Simulation summary

At the HSE06 level, H_P in zinc blende BP shows a minimum H–B interatomic distance in charge state +2 of 1.26 angstrom, a H off-site displacement, q = +2 of 0.73 angstrom, a minimum H–B interatomic distance in charge state +1 of 1.22 angstrom, a H off-site displacement, q = +1 of 0.75 angstrom, a minimum H–B interatomic distance in charge state 0 of 1.19 angstrom and a H off-site displacement, q = 0 of 0.88 angstrom.

At the HSE06 level, H_C in B4C (Cm) (substitutional site 2a, coordination number 4 with B ligands, mean bond length at the site 1.56 Å) shows a minimum H–B interatomic distance in charge state +1 of 1.26 angstrom, a H off-site displacement, q = +1 of 0.89 angstrom, a minimum H–B interatomic distance in charge state 0 of 1.31 angstrom, a H off-site displacement, q = 0 of 0.92 angstrom, a minimum H–B interatomic distance in charge state -1 of 1.25 angstrom and a H off-site displacement, q = -1 of 0.94 angstrom.

At the HSE06 level, H_N in cubic BN shows a minimum H–B interatomic distance in charge state +2 of 1.68 angstrom, a H off-site displacement, q = +2 of 0.07 angstrom, a minimum H–B interatomic distance in charge state +1 of 1.23 angstrom, a H off-site displacement, q = +1 of 0.48 angstrom, a minimum H–B interatomic distance in charge state 0 of 1.11 angstrom and a H off-site displacement, q = 0 of 0.68 angstrom.